DFT results

WC gives a (110) film of Fe (about 8 Å thick) a calculated band gap Eg of 0.00 eV.